We ran r2SCAN on Ta4NbWC2N4 [Imm2] (remark: doubtful: it includes the strain energy of another functional's geometry) and found that its mixing energy relative to Ta2NbCN2 and Ta2WCN2 in the Amm2 structure is -17.41 meV per atom.